compound	symmetry	method	magnetic moment per atom [μB/atom]
Cs<sub>2</sub>BaCl<sub>4</sub>	Pnma	r2SCAN+rVV10	0.00